DFT results

| Formula | Symmetry | Functional | Result |
|---|---|---|---|
| CdSnAsP | Cc | r²SCAN+rVV10 | mean Cd Bader volume 22.5 Å^3; mean Sn Bader volume 23.7 Å^3; mean As Bader volume 31.2 Å^3; mean P Bader volume 28.8 Å^3 |
| monoclinic Li3Ce2USe6 | C2/m | r²SCAN shifted to the HSE06 gap | computed excess of the optical onset over the energy gap 0.06 eV; energy at which direct absorption first reaches 10 per micrometre 1.38 eV; direct absorption coefficient at 589 nm 7.2 per μm; ideal solar cell efficiency for a 0.5 μm thick absorber with direct absorption only 29.1 % |
| orthorhombic RbGdSiS4 | Pnma | r²SCAN+rVV10 | heat of formation -1.6 eV per atom |
| orthorhombic IrPd2Al4 | Cmmm | DFT-r2SCAN | unscreened Drude plasma energy 5.23 eV; lowest principal unscreened plasma frequency 4.70 eV; ħω of the lowest plasmon 18.68 eV; LSPR quality factor −ε′/ε″ (λ = 633 nm) 0.13; solar absorptance of an opaque sample 41 %; luminous transmittance T_lum for a 10 nm thin film 34 % |
| orthorhombic Y2CuGa3 | Fmmm | DFT-r2SCAN | ρλ figure of merit along the worst transport axis 19.4 ×10⁻¹⁶ Ω m² |
| orthorhombic DyCoGa | Pnma | DFT-r2SCAN | bulk modulus B_0 82 GPa |
| orthorhombic NaLaGa4S8 | Fddd | DFT-HSE06 | computed energy gap 3.2 eV |
| Sr2NiAl4Ge2 | I4/mmm | DFT-r2SCAN | electric field gradient V_zz at Sr 3.04 ×10²¹ V/m²; EFG asymmetry (Sr) 0.00; size of the Sr NMR quadrupolar coupling C_Q 22.4 MHz; highest nuclear quadrupole resonance frequency of strontium 3.74 MHz; electric field gradient V_zz at Ni -0.60 ×10²¹ V/m²; EFG asymmetry (Ni) 0.00 |